First-principles data

Task: estimate the WC result for Zr₂NiSi₂ in P4/mbm, #127.
Answer: density of states within about 0.2 eV of the Fermi level 0.472 states/eV per atom

Q: What does HSE06 give for Pt₂AuCu in P4/mmm, #123?
A: The density of states within about 0.2 eV of the Fermi level is 0.547 states/eV per atom and the mean Fermi velocity is 5.436 10⁵ m/s.

Task: estimate the LAK result for Sr₂CuO₃ in Immm, #71.
Answer: density of states within about 0.2 eV of the Fermi level 0.115 states/eV per atom

Task: estimate the BEEF-vdW result for HfMo₃N₄ in I4/mmm, #139 (on the lattice of HfTi3N4).
Answer: density of states within about 0.2 eV of the Fermi level 0.656 states/eV per atom